DFT results

1. a free-standing (001) film of 6 cation layers cut from monoclinic (P21/c) ZrO2, at -1.5% biaxial strain, bare: HSE06 on r2SCAN+rVV10 geometries (remark: this method missed its lab check; the k-mesh can miss a band edge) ionization energy (IE) from the bulk VBM to the mean vacuum level of the two faces 8.49 eV
2. polar o-phase (Pca21) Hf0.5Zr0.5O2 (101) film with 6 layers of metal ions and vacuum on both sides, c-axis polarization, plane-by-plane Hf/Zr alternation, 1×2 surface supercell, 1 extra O²⁻ on the positive surface and as many missing from the negative surface per 74 Å²: r2SCAN+rVV10 (remark: the same calculation in HSE06 missed its lab check; the k-mesh can miss a band edge) bulk-referenced ionization potential of the positively polarized surface 7.11 eV, IP (bulk VBM, P⁻ surface) 6.52 eV
3. polar o-phase (Pca21) HfO2 (111) film with 5 layers of metal ions and vacuum on both sides, [001] polar axis, 1 N per 45 Å² cell replacing O on the positive side, each paired with one H⁺ added to the negative side: one-shot HSE06 on r2SCAN+rVV10 orbitals and geometries (remark: not checked against measurements; sensitive to the arrangement of H; the k-mesh can miss a band edge) ionisation energy E_I on the P+ side 7.19 eV, ionization energy of the negative polar surface 6.81 eV, electron affinity χ of the positively poled surface 1.72 eV, electron affinity of the negative polar surface 1.35 eV, calculated bandgap (counting any surface states) 5.46 eV